Within EAM (force field), Fe₂NiPt (Cmmm, No. 65) (-2% [001] uniaxial strain) is found to have an average volume per atom of 11.7 Å^3/atom.